Within r2SCAN, a (110)-oriented film of Zn2CuTa (thickness: approx. 8 Å) is found to have a work function of 4.4 eV.